DFT results

We ran r2SCAN ΔSCF on the metal atom (of those within 4 Å) whose 1s level changes most at interstitial H (charge +1) in amorphous InGaZnO4 of low density (4.75 g/cm³) (remark: not checked against measurements; a learned potential made the glass; without the cell's charged background, about 0.2 eV higher per unit of positive charge; some sites aren't minima in HSE06; some sites include a lasting rearrangement of the glass) and found that its Zn 2p XPS binding-energy shift from the element's average in the defect-free film (mean over 12 Zn-occupied sites) is 0.38 eV, its min. ΔBE(Zn 2p) (12 Zn sites, vs. mean Zn BE of the defect-free film) is -0.20 eV, its Zn 2p BE shift vs. the defect-free film's Zn mean (highest of 12 sites occupied by Zn) is 0.91 eV and its Zn 2p BE shift vs. the defect-free film's Zn mean (average of the 5 sites with 3 O as bonded neighbors) is 0.61 eV.

We ran HSE06 ΔSCF on r2SCAN geometries on a Zn atom (with a share of the trapped electrons; neighbours O at 2.02, 2.06 and 2.10 Å; nearest metal Ga at 2.71 Å; 1.48 Å from the defect) at an O vacancy (charge 0; the missing O was bonded to 2 In, 1 Ga and 1 Zn; nearest metals Zn at 1.5 Å, Ga at 1.7 Å, In at 2.2 Å, In at 2.7 Å and In at 3.2 Å) in amorphous In-Ga-Zn-O (In:Ga:Zn = 3:2:1) (remark: not checked against measurements; a learned potential made the glass) and found that its Zn 2p core-level binding energy shift relative to the Zn average in the defect-free film is 0.34 eV.

We ran LAK ΔSCF on r2SCAN geometries on a Zn atom (neighbours O at 1.96, 1.98 and 1.99 Å; H at 1.67 Å; nearest metal Zn at 2.96 Å; 1.67 Å from the defect) at interstitial H (charge -1; as H on metal; nearest metals Zn at 1.7 Å, Zn at 1.8 Å, Zn at 2.9 Å, Zn at 3.0 Å and Ga at 3.1 Å) in amorphous gallium zinc oxide with an atomic Ga:Zn ratio of 1:5 (remark: not checked against measurements; a learned potential made the glass; usually not the lowest form at this charge; without the cell's charged background, about 0.2 eV higher per unit of positive charge) and found that its Zn 2p core-level binding energy shift relative to the Zn average in the defect-free film is 0.33 eV.

When a Zn atom (neighbours O at 1.95, 2.04, 2.08, 2.15 and 2.32 Å; nearest metal In at 3.05 Å) in amorphous In-Ga-Zn-O (In:Ga:Zn = 2:1:2) (quenched sample no. 7, free of defects) is calculated with r2SCAN ΔSCF (remark: not checked against measurements; a learned potential made the glass), the Zn 2p core-level binding energy shift relative to the Zn average in the defect-free film is -0.04 eV.

When a Zn atom (neighbours O at 1.93, 1.94 and 2.18 Å; H at 1.61 Å; nearest metal Ga at 2.93 Å; 1.61 Å from the defect) at two interstitial H from a split H2 (charge 0; as one H on metal and a hydroxyl; the metals nearest to either H are Zn at 1.6 Å, Zn at 2.5 Å, In at 2.6 Å, In at 2.6 Å and In at 2.8 Å) in amorphous In-Ga-Zn-O (In:Ga:Zn = 1:1:2) is calculated with LAK ΔSCF on r2SCAN geometries (remark: not checked against measurements; a learned potential made the glass), the Zn 2p core-level binding energy shift relative to the Zn average in the defect-free film is -0.22 eV.

When a Zn atom (with a share of the trapped electrons; neighbours O at 1.97, 1.98 and 2.09 Å; nearest metal Zn at 2.59 Å; 1.48 Å from the defect) at an O vacancy with one H 2.3 Å away (charge -1; as H on metal; the missing O was bonded to 1 In and 4 Zn; the metals nearest to the vacant site are Zn at 1.5 Å, Zn at 1.7 Å, Zn at 2.0 Å, Zn at 2.4 Å and In at 2.4 Å) in amorphous indium zinc oxide with an atomic In:Zn ratio of 1:5 is calculated with LAK ΔSCF on r2SCAN geometries (remark: not checked against measurements; a learned potential made the glass; it may ionize in a larger cell; metals trap two of the electrons, and in HSE06 such forms are almost never as stable as charge +1; without the cell's charged background, about 0.2 eV higher per unit of positive charge), the Zn 2p core-level binding energy shift relative to the Zn average in the defect-free film is 0.17 eV.

We ran HSE06 ΔSCF on r2SCAN geometries on a Zn atom (neighbours O at 1.88, 1.97 and 2.10 Å; H at 1.64 Å; nearest metal Zn at 2.64 Å; 1.61 Å from the defect) at an O vacancy holding one H (charge +1; as H on metal; the missing O was bonded to 1 Ga and 3 Zn; nearest metals Zn at 1.6 Å, Ga at 2.3 Å, Zn at 2.5 Å, Ga at 3.0 Å and Zn at 3.2 Å) in amorphous In-Ga-Zn oxide (In:Ga:Zn = 1:3:6) (remark: not checked against measurements; a learned potential made the glass; without the cell's charged background, about 0.2 eV higher per unit of positive charge) and found that its Zn 2p core-level binding energy shift relative to the Zn average in the defect-free film is 0.25 eV.

When the metal atom (of those within 4 Å) whose 1s level changes most at interstitial H (charge +1) in amorphous indium zinc oxide with an atomic In:Zn ratio of 1:3 is calculated with r2SCAN ΔSCF (remark: not checked against measurements; a learned potential made the glass; without the cell's charged background, about 0.2 eV higher per unit of positive charge; some sites include a lasting rearrangement of the glass), the min. ΔBE(Zn 2p) (25 Zn sites, vs. mean Zn BE of the defect-free film) is -0.33 eV, the Zn 2p BE shift vs. the defect-free film's Zn mean (highest of 25 sites occupied by Zn) is 0.96 eV, the Zn 2p BE shift vs. the defect-free film's Zn mean (average of the 5 sites with 3 O as bonded neighbors) is 0.58 eV and the Zn 2p BE shift vs. the defect-free film's Zn mean (average of the 20 sites with 4 O as bonded neighbors) is 0.15 eV.

When a Zn atom (with a share of the trapped electrons; neighbours O at 1.99, 2.00 and 2.11 Å; nearest metal Ga at 2.37 Å; 1.74 Å from the defect) at an O vacancy holding one H (charge -1; as H on metal; the missing O was bonded to 2 Ga and 1 Zn; nearest metals Ga at 1.6 Å, Zn at 1.7 Å, Ga at 1.9 Å, Ga at 2.9 Å and Zn at 3.4 Å) in amorphous In-Ga-Zn oxide (In:Ga:Zn = 1:3:2) is calculated with LAK ΔSCF on r2SCAN geometries (remark: not checked against measurements; a learned potential made the glass; it may ionize in a larger cell; metals trap two of the electrons, and in HSE06 such forms are almost never as stable as charge +1; without the cell's charged background, about 0.2 eV higher per unit of positive charge), the Zn 2p core-level binding energy shift relative to the Zn average in the defect-free film is -0.46 eV.

When a Zn atom (neighbours O at 1.94, 1.95 and 1.97 Å; H at 1.69 Å; nearest metal Zn at 2.88 Å; 1.69 Å from the defect) at an O vacancy holding one H (charge +1; as H on metal; the missing O was bonded to 2 In and 2 Zn; nearest metals Zn at 2.0 Å, In at 2.1 Å, Zn at 2.1 Å, In at 2.5 Å and Zn at 2.9 Å) in amorphous In-Zn oxide (In:Zn = 1:2) is calculated with r2SCAN ΔSCF (remark: not checked against measurements; a learned potential made the glass; without the cell's charged background, about 0.2 eV higher per unit of positive charge), the Zn 2p core-level binding energy shift relative to the Zn average in the defect-free film is 0.24 eV.

We ran HSE06 ΔSCF on r2SCAN geometries on the nearest metal to an H on metal at interstitial H (charge -1) in amorphous gallium zinc oxide with an atomic Ga:Zn ratio of 1:1 (remark: not checked against measurements; a learned potential made the glass; without the cell's charged background, about 0.2 eV higher per unit of positive charge; some sites aren't minima in HSE06; some sites include a lasting rearrangement of the glass; most sites probably have a lower form) and found that its Zn 2p XPS binding-energy shift from the element's average in the defect-free film (mean over 25 Zn-occupied sites) is -0.10 eV, its min. ΔBE(Zn 2p) (25 Zn sites, vs. mean Zn BE of the defect-free film) is -0.63 eV, its Zn 2p BE shift vs. the defect-free film's Zn mean (highest of 25 sites occupied by Zn) is 0.51 eV, its Zn 2p core-level binding energy shift relative to the Zn average in the defect-free film, averaged over the 17 sites bonded to 3 O and 1 H is 0.01 eV and its Zn 2p core-level binding energy shift relative to the Zn average in the defect-free film, averaged over the 8 sites bonded to 4 O and 1 H is -0.32 eV.

When a Zn atom (neighbours O at 1.91, 1.93, 1.99 and 2.05 Å; nearest metal Zn at 2.97 Å; 2.57 Å from the defect) at interstitial H (charge +1; as a hydroxyl; nearest metals Ga at 2.4 Å, Ga at 2.6 Å, Zn at 2.6 Å, Ga at 2.6 Å and Zn at 3.2 Å) in amorphous Ga-Zn oxide (Ga:Zn = 2:1) is calculated with LAK ΔSCF on r2SCAN geometries (remark: not checked against measurements; a learned potential made the glass; without the cell's charged background, about 0.2 eV higher per unit of positive charge), the Zn 2p core-level binding energy shift relative to the Zn average in the defect-free film is -0.20 eV.

When a Zn atom (bonded to 3 O at 1.95 to 2.15 Å and 1 C at 2.13 Å; bonded to the added C; 2.0 Å into the amorphous InGaZn4O7 from the interface) at C on O's site with added H (charge 0; spin moment 1 μB; 1.4 Å into the amorphous InGaZn4O7 from the interface) in a stack of amorphous Al<sub>2</sub>O<sub>3</sub> film on amorphous InGaZn<sub>4</sub>O<sub>7</sub> is calculated with HSE06 ΔSCF (remark: atoms' shifts narrowly missed their lab check; one small model of the interface; the mean of any spin-split line; includes a wider rearrangement of the stack; atoms move off their sites), the Zn 2p binding energy shift with respect to the same atom without the defect is 0.14 eV.

When a Zn atom (bonded to 1 H at 1.79 Å and 3 O at 1.90 to 2.04 Å; bonded to the added H; 1.7 Å into the amorphous InGaZnO4 from the interface) at an O vacancy with added 2 H (charge +2; 1.7 Å into the amorphous InGaZnO4 from the interface) in a stack of amorphous Al<sub>2</sub>O<sub>3</sub> film on amorphous InGaZnO<sub>4</sub> is calculated with HSE06 ΔSCF (remark: atoms' shifts narrowly missed their lab check; one small model of the interface), the Zn 2p binding energy shift relative to the average inside the defect-free amorphous InGaZnO<sub>4</sub> is 1.20 eV.

When a Zn atom (neighbours O at 1.88, 1.92 and 1.94 Å; H at 1.85 Å; nearest metal Ga at 2.88 Å; 1.85 Å from the defect) at an O vacancy holding one H (charge +1; as H on metal; the missing O was bonded to 1 In and 2 Zn; nearest metals Zn at 1.9 Å, Zn at 2.0 Å, In at 2.1 Å, In at 3.3 Å and Ga at 3.4 Å) in amorphous In-Ga-Zn oxide (In:Ga:Zn = 3:1:2) is calculated with HSE06 ΔSCF on r2SCAN geometries (remark: not checked against measurements; a learned potential made the glass; without the cell's charged background, about 0.2 eV higher per unit of positive charge), the Zn 2p core-level binding energy shift relative to the Zn average in the defect-free film is 0.42 eV.

We ran HSE06 ΔSCF on r2SCAN geometries on a Zn atom (neighbours O at 1.94, 1.96 and 1.97 Å; H at 1.64 Å; nearest metal Zn at 2.89 Å; 1.64 Å from the defect) at an O vacancy holding one H (charge -1; as H on metal; the missing O was bonded to 2 In and 2 Zn; nearest metals In at 1.6 Å, In at 2.0 Å, Zn at 2.1 Å, Zn at 3.2 Å and Zn at 3.5 Å) in amorphous In-Ga-Zn oxide (In:Ga:Zn = 5:1:3) (remark: not checked against measurements; a learned potential made the glass; metals trap two of the electrons, and in HSE06 such forms are almost never as stable as charge +1; without the cell's charged background, about 0.2 eV higher per unit of positive charge) and found that its Zn 2p core-level binding energy shift relative to the Zn average in the defect-free film is 0.10 eV.